Simulation summary

A Zn atom (bonded to 4 O; 3.97 Å from the defect) at interstitial H (charge -1; as a hydroxyl; nearest metals Zn at 2.5 Å, Ga at 2.5 Å, Zn at 2.6 Å, Ga at 2.7 Å and Zn at 2.8 Å) in amorphous multicomponent oxide with In, Ga and Zn cations in a mole ratio of 1:1:2 was studied in DFT (r2SCAN) (remark: not checked against measurements; a learned potential made the glass; metals trap two of the electrons, and in HSE06 such forms are almost never as stable as charge +1; includes a lasting rearrangement of the glass; without the cell's charged background, about 0.2 eV higher per unit of positive charge; with the core hole its sign may differ), where its initial-state Zn 1s core-level binding energy shift relative to the Zn average in the defect-free film equals -0.01 eV and its initial-state Zn 1s core-level binding energy shift relative to the same atom in the defect-free structure equals 0.10 eV.

A Zn atom (bonded to 4 O; to 5 O without the defect; 2.28 Å from the defect) at an O vacancy holding one H (charge +1; as H on metal; the missing O was bonded to 1 In, 1 Ga and 2 Zn; nearest metals In at 2.0 Å, Zn at 2.1 Å, Zn at 2.3 Å, Ga at 2.5 Å and In at 3.6 Å) in amorphous multicomponent oxide with In, Ga and Zn cations in a mole ratio of 3:2:1 was studied in DFT (r2SCAN) (remark: not checked against measurements; a learned potential made the glass; includes a lasting rearrangement of the glass; without the cell's charged background, about 0.2 eV higher per unit of positive charge; with the core hole its sign may differ), where its initial-state Zn 1s core-level binding energy shift relative to the Zn average in the defect-free film equals 0.43 eV and its initial-state Zn 1s core-level binding energy shift relative to the same atom in the defect-free structure equals 0.52 eV.

Within DFT (r2SCAN), a Zn atom (neighbours O at 1.91, 1.93 and 2.00 Å; H at 1.75 Å; nearest metal Zn at 2.82 Å; 1.75 Å from the defect) at an O vacancy holding one H (charge -1; as H on metal; the missing O was bonded to 1 In and 3 Zn; nearest metals Zn at 1.7 Å, Zn at 1.9 Å, Zn at 2.0 Å, In at 2.4 Å and Zn at 3.6 Å) in amorphous multicomponent oxide with In, Ga and Zn cations in a mole ratio of 1:1:4 (remark: not checked against measurements; a learned potential made the glass; it may ionize in a larger cell; metals trap two of the electrons, and in HSE06 such forms are almost never as stable as charge +1; includes a lasting rearrangement of the glass; without the cell's charged background, about 0.2 eV higher per unit of positive charge; with the core hole its sign may differ) is found to have an initial-state Zn 1s core-level binding energy shift relative to the Zn average in the defect-free film of 0.56 eV and an initial-state Zn 1s core-level binding energy shift relative to the same atom in the defect-free structure of 0.92 eV.

A Zn atom (bonded to 4 O; 3.78 Å from the defect) at an O vacancy (charge 0; the missing O was bonded to 2 In and 2 Zn; nearest metals In at 1.7 Å, Zn at 1.9 Å, Zn at 2.1 Å, In at 2.9 Å and Zn at 3.2 Å) in amorphous In-Zn mixed oxide with a molar In-to-Zn ratio of 1:5 was studied in DFT (r2SCAN) (remark: not checked against measurements; a learned potential made the glass; it may ionize in a larger cell; with the core hole its sign may differ), where its initial-state Zn 1s core-level binding energy shift relative to the Zn average in the defect-free film equals 0.07 eV and its initial-state Zn 1s core-level binding energy shift relative to the same atom in the defect-free structure equals -0.11 eV.

Within DFT (r2SCAN), a Zn atom (bonded to 4 O; 3.82 Å from the defect) at an O vacancy holding one H (charge -1; as H on metal; the missing O was bonded to 2 In, 1 Ga and 1 Zn; nearest metals Zn at 1.9 Å, In at 2.3 Å, In at 2.3 Å, Ga at 2.5 Å and In at 3.4 Å) in amorphous multicomponent oxide with In, Ga and Zn cations in a mole ratio of 1:2:1 (remark: not checked against measurements; a learned potential made the glass; it may ionize in a larger cell; metals trap two of the electrons, and in HSE06 such forms are almost never as stable as charge +1; without the cell's charged background, about 0.2 eV higher per unit of positive charge; with the core hole its sign may differ) is found to have an initial-state Zn 1s core-level binding energy shift relative to the Zn average in the defect-free film of 0.36 eV and an initial-state Zn 1s core-level binding energy shift relative to the same atom in the defect-free structure of -0.07 eV.

Within DFT (r2SCAN), a Zn atom (bonded to 4 O and 1 H; to 4 O without the defect; 1.77 Å from the defect) at two interstitial H from a split H2 (charge 0; as one H on metal and a hydroxyl; the metals nearest to either H are Zn at 1.7 Å, Zn at 1.8 Å, In at 2.7 Å, Zn at 2.7 Å and Zn at 2.7 Å) in amorphous multicomponent oxide with In, Ga and Zn cations in a mole ratio of 5:1:6 (remark: not checked against measurements; a learned potential made the glass; with the core hole its sign may differ) is found to have an initial-state Zn 1s core-level binding energy shift relative to the Zn average in the defect-free film of 0.40 eV and an initial-state Zn 1s core-level binding energy shift relative to the same atom in the defect-free structure of -0.01 eV.

Within DFT (r2SCAN), a Zn atom (with a share of the trapped electrons; neighbours O at 1.97 and 2.03 Å; nearest metal Zn at 2.47 Å; 1.23 Å from the defect) at an O vacancy with one H 2.7 Å away (charge -1; as H on metal; the missing O was bonded to 1 In and 2 Zn; the metals nearest to the vacant site are Zn at 1.2 Å, Zn at 1.8 Å, In at 2.3 Å, Ga at 2.9 Å and Ga at 2.9 Å) in non-crystalline InGaZnO4 (remark: not checked against measurements; a learned potential made the glass; metals trap two of the electrons, and in HSE06 such forms are almost never as stable as charge +1; without the cell's charged background, about 0.2 eV higher per unit of positive charge; with the core hole its sign may differ) is found to have an initial-state Zn 1s core-level binding energy shift relative to the Zn average in the defect-free film of 1.17 eV and an initial-state Zn 1s core-level binding energy shift relative to the same atom in the defect-free structure of 1.20 eV.

A Zn atom (bonded to 5 O; 3.55 Å from the defect) at interstitial H (charge -1; as a hydroxyl; nearest metals Ga at 2.5 Å, Zn at 2.7 Å, Ga at 2.8 Å, Zn at 2.9 Å and In at 2.9 Å) in amorphous multicomponent oxide with In, Ga and Zn cations in a mole ratio of 1:3:6 was studied in DFT (r2SCAN) (remark: not checked against measurements; a learned potential made the glass; metals trap two of the electrons, and in HSE06 such forms are almost never as stable as charge +1; includes a lasting rearrangement of the glass; without the cell's charged background, about 0.2 eV higher per unit of positive charge; with the core hole its sign may differ), where its initial-state Zn 1s core-level binding energy shift relative to the Zn average in the defect-free film equals -0.17 eV and its initial-state Zn 1s core-level binding energy shift relative to the same atom in the defect-free structure equals -0.04 eV.

Within DFT (r2SCAN), a Zn atom (neighbours O at 1.87, 1.88 and 1.99 Å; nearest metal Zn at 2.84 Å; 2.83 Å from the defect) at an O vacancy (charge +2; the missing O was bonded to 2 Ga and 1 Zn; nearest metals Zn at 2.8 Å, Ga at 2.9 Å, Ga at 3.0 Å, Zn at 3.0 Å and Ga at 3.3 Å) in amorphous Ga-Zn oxide (Ga:Zn = 1:2) (remark: not checked against measurements; a learned potential made the glass; includes a lasting rearrangement of the glass; without the cell's charged background, about 0.2 eV higher per unit of positive charge; with the core hole its sign may differ) is found to have an initial-state Zn 1s core-level binding energy shift relative to the Zn average in the defect-free film of 0.88 eV and an initial-state Zn 1s core-level binding energy shift relative to the same atom in the defect-free structure of 0.75 eV.

A Zn atom (bonded to 4 O; 3.76 Å from the defect) at an O vacancy (charge +2; the missing O was bonded to 1 Ga and 2 Zn; nearest metals Ga at 1.8 Å, Zn at 2.1 Å, Zn at 2.5 Å, Zn at 3.2 Å and Zn at 3.6 Å) in amorphous Ga-Zn mixed oxide with a molar Ga-to-Zn ratio of 1:5 was studied in DFT (r2SCAN) (remark: not checked against measurements; a learned potential made the glass; without the cell's charged background, about 0.2 eV higher per unit of positive charge; with the core hole its sign may differ), where its initial-state Zn 1s core-level binding energy shift relative to the Zn average in the defect-free film equals -0.02 eV and its initial-state Zn 1s core-level binding energy shift relative to the same atom in the defect-free structure equals 0.00 eV.

Within DFT (r2SCAN), a Zn atom (bonded to 4 O; 3.45 Å from the defect) at an O vacancy (charge 0; the missing O was bonded to 1 In, 1 Ga and 1 Zn; nearest metals In at 2.3 Å, Zn at 2.3 Å, Ga at 2.6 Å, Ga at 2.6 Å and Zn at 3.2 Å) in amorphous In-Ga-Zn oxide (In:Ga:Zn = 1:4:1) (remark: not checked against measurements; a learned potential made the glass; it may ionize in a larger cell; includes a lasting rearrangement of the glass; with the core hole its sign may differ) is found to have an initial-state Zn 1s core-level binding energy shift relative to the Zn average in the defect-free film of -0.15 eV and an initial-state Zn 1s core-level binding energy shift relative to the same atom in the defect-free structure of -0.17 eV.

Within DFT (r2SCAN), a Zn atom (bonded to 5 O; 3.12 Å from the defect) at interstitial H (charge -1; as H on metal; nearest metals Zn at 1.6 Å, In at 2.0 Å, Zn at 2.7 Å, Zn at 2.8 Å and Zn at 3.1 Å) in amorphous multicomponent oxide with In, Ga and Zn cations in a mole ratio of 4:2:3 (remark: not checked against measurements; a learned potential made the glass; usually not the lowest form at this charge; includes a lasting rearrangement of the glass; without the cell's charged background, about 0.2 eV higher per unit of positive charge; with the core hole its sign may differ) is found to have an initial-state Zn 1s core-level binding energy shift relative to the Zn average in the defect-free film of -0.95 eV and an initial-state Zn 1s core-level binding energy shift relative to the same atom in the defect-free structure of -0.22 eV.